According to r²SCAN, RbBi2Br7 in P-1 has a high-frequency dielectric constant of 4.32. Measurements on PbI2 (2H, P-3m1) find an electronic permittivity of 5.9 (along c). According to r²SCAN, lead iodide (PbI$_{2}$) in R3m, #160 has a high-frequency dielectric constant of 5.60.